DFT results

Within r2SCAN ΔSCF on r2SCAN+rVV10 geometries, a surface Hf atom (bonded to 4 O, and to N of the adsorbate; 1.0 Å below the adsorbate-free surface's top heavy atom) beside reacted SiH(NMe2)3 (split into C4H13N2Si (on Hf and O) and C2H6N (on Hf)) on bare (001) surface of monoclinic HfO2 (adsorbed at a surface density of 0.95 × 10¹⁴ per cm²) (remark: its lab check passed, but had no case like this; the surface is metastable, as it has a lower form; its calibration, in a metal, may not carry over; other products may be lower; less sure for a transition metal in a compound) is found to have an E_B(Hf 4f7/2) (adsorbate-free surface E_vac = 0, calibrated to one experimental line) of 21.87 eV.